{"compound": "gas-phase ligand exchange Ir(cod)Cp + Al(CH3)3 → Ir(CH3)(cod) + Al(CH3)2Cp", "system": "cod: 1,5-cyclooctadiene", "method": "ωB97X-D3(BJ)", "298 K reaction entropy at 1 bar [J/(mol K)]": 18.9, "ΔZPE_rxn [kJ/mol]": -1.3}
{"compound": "the second transition state in the aqueous cleavage of the Al-As bond of Al(OH)2(H2O)-AsH2 (a cluster model of AlAs) by HCl", "system": "3 further explicit waters, etchant at 1 mol/L, its parts already together, direct path with no adduct; at this point: Al-Cl forms and Al-As breaks", "method": "ωB97M-V/SMD//B3LYP-D4", "Al-As WBO (bond to leaving group)": 0.40, "IAO atomic charge at the Al centre [e]": 1.32, "IAO charge on the leaving As [e]": 0.26, "Wiberg index for the partially formed Al-Cl bond": 0.28}
{"compound": "CH3OH adsorbed on O-precovered Mo(110) with 8.0 O atoms per nm²", "system": "1.12 nm² of surface per periodic cell", "method": "optB88-vdW//rev-vdW-DF2", "remark": "the same calculation in rev-vdW-DF2 missed its lab check on clean surfaces", "adsorbate binding energy (negative = attractive) [eV]": -0.98, "adsorption energy relative to that on the clean surface (positive = destabilized) [eV]": -0.11}
{"compound": "amorphous In-Zn-O with In:Zn = 1:2", "system": "O atom (bonded to 2 In and 2 Zn; 3.16 Å from the defect) at interstitial H (charge +1; as a hydroxyl; nearest metals Zn at 2.4 Å, Zn at 2.5 Å, Zn at 2.6 Å, Zn at 2.7 Å and In at 2.7 Å)", "method": "HSE06 on r2SCAN geometries", "remark": "such values missed their lab check; a learned potential made the glass", "¹⁷O quadrupolar coupling constant C_Q [MHz]": 1.97}
{"compound": "a-HfO2 with F coverage of 6.7 nm⁻²", "system": "surface F atom (bonded to Hf, and to Hf of the adsorbate; 1.9 Å below the adsorbate-free surface's top heavy atom) beside intact adsorbed HfCp(NMe2)3, at a coverage of 0.84/nm²", "method": "r2SCAN ΔSCF on r2SCAN+rVV10 geometries", "remark": "its lab check passed, but had no case like this; one small patch, and a learned potential made the glass; the surface is metastable, as it has a lower form", "binding energy Eb of the fluorine 1s level with respect to the vacuum level of the surface without adsorbates (calibrated to one measured line) [eV]": 691.34}
{"compound": "CuI", "space_group": "F-43m", "system": "under [100] uniaxial tensile stress", "method": "RPBE", "tensile Cauchy stress σ at a strain of 15% [GPa]": 3.89, "tensile Cauchy stress σ at a strain of 17.5% [GPa]": 4.56, "tensile Cauchy stress σ at a strain of 20% [GPa]": 5.23, "tensile Cauchy stress σ at a strain of 22.5% [GPa]": 5.88, "tensile Cauchy stress σ at a strain of 25% [GPa]": 6.50, "tensile Cauchy stress σ at a strain of 27.5% [GPa]": 7.10}
{"compound": "amorphous SiO2 with 4.1 F per nm²", "system": "etch step (*O)SiF3 + ClF3(g) → *OClF2 + SiF4(g) (ClF3 breaking the last Si-O back bond; once the site has reacted with 2 HF), at the Si that starts bonded to F at 1.56, F at 1.57, F at 1.57 and O at 1.60 Å, whose 1.60 Å bond breaks, 1.45 nm² cell", "method": "HSE06-D3(BJ)//r2SCAN+rVV10 with a CCSD(T) cluster correction", "remark": "r2SCAN+rVV10 missed its lab check on barriers; a lower path may exist; one patch of a glass that a learned potential made; one site of one small amorphous model; the surface is metastable, as it has a lower form", "intrinsic activation barrier (referenced to the adsorbed reactants) [eV]": 1.41, "TS energy relative to isolated reactants [eV]": 1.06, "backward barrier from the surface-bound products [eV]": 1.00}
{"compound": "anatase (TiO2)", "system": "substitutional Sc on the Ti site (Sc_Ti), total magnetic moment 0 μB for q = +1 and 1 μB for q = 0", "method": "DD-r2SCAN", "remark": "the same atoms are lower as another defect; the spin is unsure; may be a broken-symmetry spin state; the carrier's state changes on the way, so the curve is extrapolated; from an extrapolated curve; such barriers missed their lab check, and real ones can be far lower", "classical activation energy for electron capture at charge +1, from the CC diagram [eV]": 0.46, "Marcus barrier height for electron trapping at the defect with charge +1 [eV]": 0.57}
{"compound": "aqueous cleavage of the Ge-O bond of GeH(SiH3)2-OH (a cluster model of SiGe) by OH⁻", "system": "associative pathway, 3 additional explicit waters, etchant concentration 1 mol/L", "method": "PBE0-D3(BJ)/SMD//B3LYP-D4", "remark": "this method missed its lab check", "Gibbs free energy of activation ΔG‡ at 25 °C for the greatest climb from the reactants or any previously reached minimum [kJ/mol]": 40.9, "log10 of the Eyring rate constant per bond (s⁻¹) at 25 °C and 1 M etchant": 5.6}
{"compound": "zincblende SiGe", "system": "substitutional Se on the Si site (Se_Si), an ordered alloy, charge +1, spin 1/2, about Td symmetry, nucleus: Si with 4 Ge at 2.40 Å, 5.92 Å from the atom with the most spin, mean of 12 alike", "method": "HSE06 hybrid DFT", "spin density integrated over the atom's Voronoi cell [electrons]": 0.008, "s-projected spin magnetization within the atom's PAW sphere [electrons]": 0.001, "l = 1 component of the spin population in the atom's PAW sphere [electrons]": 0.002}
{"compound": "pristine (0001) facet of alpha-Al2O3", "system": "band of the umbrella of CH3 bonded to Si (2 modes per cell) at the reacting site after the step SiMe2(NMe2)2 → SiMe2(NMe2)* + NMe2*, cell covering 1.4 square nanometres", "method": "DFT (PBEsol)", "remark": "not checked against measurements; other bonds also changed, which the equation doesn't show; the product may have lower forms; rough, from few k-points", "infrared band strength per cell, summed over the two in-plane axes [km/mol]": 61}
{"compound": "the aqueous equilibrium [Ce(H2O)8]³⁺ + C4H4O4²⁻ ⇌ [Ce(C4H4O4)(H2O)8]⁺", "system": "ligand, in any protonation state: succinate", "method": "PBE0-D3(BJ)/SMD//B3LYP-D4 with no outer waters", "remark": "the same calculation in ωB97M-V/SMD missed its lab check; the method's mean absolute error on like measurements is 10.0 log units", "log10 of the complex formation constant at 25 °C": 14.0}